Simulation summary

Si: the Si(001) surface with 1 B, 2 P and 2 H added, and 2 Si removed, structure c53857 | PBEsol | ΔE vs. initial structure: -0.41 eV